DFT results

r²SCAN+rVV10 run on α-cristobalite SiO2(101) with a single-silanol density of 4.9 nm⁻², band of the umbrella of SiH3 bonded to O (mixed with the Si-O stretch of O bonded to Hf and Si; antisymmetric Hf-O stretch of O bonded to Hf and Si; the higher in wavenumber of 2 such; one mode per cell) at the reacting site after the step Hf-O-H* + SiH3(NiPr2) → Hf-O-SiH3* + HNiPr2 (earlier: HfCl4 binds at O-H and loses Cl as HCl, then H2O replaces the grafted group's Cl with OH, releasing HCl (three times)), 1.6 nm² cell (remark: such values missed their lab check in r2SCAN+rVV10; the product may have lower forms) finished: harmonic wavenumber = 1036 cm-1, harmonic wavenumber with D in place of H = 1016 cm-1
rev-vdW-DF2 run on otherwise H-terminated Si(110), band of the rock of SiH3 bonded to Ge (2 modes per cell) at the reacting site before the step SiH3* → SiH* + H2(g) (at two bonded surface atoms (Ge-SiH3 and Ge-H)), 1.3 nm² cell finished: harmonic wavenumber (intensity-weighted mean) = 489 cm-1